{"formula": "Ga₃In₄BN₈", "sg": "P3m1", "xc": "PET-OMat-S (machine-learned potential)", "V/N [Å³ per atom]": 13.2}